With CHGNet 0.3.0 (machine-learned potential), we obtain for copper germanium sulfide [Imm2] a cell volume per atom of 18.8 Å^3/atom.
With DFT-PBEsol, we obtain for YAu2Si2 [I4/mmm] a cell volume per atom of 18.0 Å^3/atom.